* barium yttrium niobate (Fm-3m): r2SCAN electronic part of the relative permittivity at the r²SCAN level 4.43
* CuAl5S8 (F-43m): r2SCAN electronic part of the relative permittivity at the r²SCAN level 6.13
* BiAg3Se3 (R3c): r2SCAN electronic part of the relative permittivity at the r²SCAN level 11.03
* InB3O6 (C2): r2SCAN electronic part of the relative permittivity at the r²SCAN level 2.66
* InKO2 (R-3m): r2SCAN electronic part of the relative permittivity at the r²SCAN level 3.60
* germanium diarsenide (Pbam): r2SCAN electronic part of the relative permittivity at the r²SCAN level 12.07
* alpha-trizinc divanadate: r2SCAN electronic part of the relative permittivity at the r²SCAN level 4.59
* CaGeSe2 (Pm): r2SCAN electronic part of the relative permittivity at the r²SCAN level 10.77
* Tl2O (R-3m): r2SCAN electronic part of the relative permittivity at the r²SCAN level 11.56
* tetragonal silver indium disulfide: r2SCAN electronic part of the relative permittivity at the r²SCAN level 6.48
* AgTlS (Pnma): r2SCAN electronic part of the relative permittivity at the r²SCAN level 10.50
* AlGa2AsTe3 (Cm): r2SCAN electronic part of the relative permittivity at the r²SCAN level 9.68
* Lu2Si2O7 (P43212): r2SCAN electronic part of the relative permittivity at the r²SCAN level 3.29
* perovskite YGaO3 (Pnma): r2SCAN electronic part of the relative permittivity at the r²SCAN level 4.19
* Y3Sr2Ba4Sb3O18 (P1): r2SCAN electronic part of the relative permittivity at the r²SCAN level 3.88
* Na3InS3 (C2/c): r2SCAN electronic part of the relative permittivity at the r²SCAN level 3.67
* InSc3Na4Si8O24 (P2): r2SCAN electronic part of the relative permittivity at the r²SCAN level 2.93
* As2Te2S (C2/m): r2SCAN electronic part of the relative permittivity at the r²SCAN level 20.12
* TiZrCa2Ge2O10 (P-1): r2SCAN electronic part of the relative permittivity at the r²SCAN level 3.95
* GaHg2AgTe4 (I-42m): r2SCAN electronic part of the relative permittivity at the r²SCAN level 13.45
* Ga8SbAs7 (F-43m): r2SCAN electronic part of the relative permittivity at the r²SCAN level 12.45
* Hg2OI (C2/c): r2SCAN electronic part of the relative permittivity at the r²SCAN level 6.82
* FeLaNaH6 (F-43m): r2SCAN electronic part of the relative permittivity at the r²SCAN level 4.98
* In7SbAs8S32 (I-4): r2SCAN electronic part of the relative permittivity at the r²SCAN level 5.54
* beta-bismuth orthotantalate: r2SCAN electronic part of the relative permittivity at the r²SCAN level 5.68
* SnHg2SiP4 (I-4): r2SCAN electronic part of the relative permittivity at the r²SCAN level 13.20
* marcasite-type ruthenium ditelluride: r2SCAN electronic part of the relative permittivity at the r²SCAN level 17.70
* CuAu-ordered Ga2AsP (P-4m2): r2SCAN electronic part of the relative permittivity at the r²SCAN level 10.40
* KAgZrS3 (Cmcm): r2SCAN electronic part of the relative permittivity at the r²SCAN level 6.90
* Al15Zn16BiO16N16 (Cm): r2SCAN electronic part of the relative permittivity at the r²SCAN level 4.39
* zinc-blende indium monophosphide (F-43m): r2SCAN electronic part of the relative permittivity at the r²SCAN level 9.72; vs experimental value: electronic permittivity 9.55 (zincblende)
* In2Cu2SeS3 (C2): r2SCAN electronic part of the relative permittivity at the r²SCAN level 9.81